Computed values

r2SCAN ΔSCF run on amorphous In-Ga oxide (In:Ga = 1:2), O atom (of those within 4 Å) whose 1s level changes most at interstitial H (charge -1) (remark: not checked against measurements; a learned potential made the glass; some sites include a lasting rearrangement of the glass; most sites probably have a lower form) finished: O 1s ΔBE spread (1σ over 32 sites) = 0.52 eV
HSE06 ΔSCF on r2SCAN geometries run on a-In-Ga-O (cation ratio In:Ga = 1:5), hydroxyl's O at an O vacancy holding two H (charge +2) (remark: a learned potential made the glass; some sites include a lasting rearrangement of the glass) finished: O 1s ΔBE spread (1σ over 9 sites) = 0.46 eV
LAK ΔSCF on r2SCAN geometries run on amorphous phase of In-Ga-Zn-O with 5:1:3 cation stoichiometry, hydroxyl's O at an O vacancy holding two H (charge +2) (remark: a learned potential made the glass; some sites include a lasting rearrangement of the glass) finished: O 1s ΔBE spread (1σ over 6 sites) = 0.30 eV
r2SCAN ΔSCF run on a-In-Zn-O (cation ratio In:Zn = 5:1), hydroxyl's O at interstitial H (charge +1) (remark: a learned potential made the glass; some sites include a lasting rearrangement of the glass) finished: O 1s ΔBE spread (1σ over 28 sites) = 0.32 eV
HSE06 ΔSCF on r2SCAN geometries run on a-In-Ga-O (cation ratio In:Ga = 1:1), hydroxyl's O at interstitial H (charge +1) (remark: a learned potential made the glass; some sites include a lasting rearrangement of the glass) finished: O 1s ΔBE spread (1σ over 32 sites) = 0.37 eV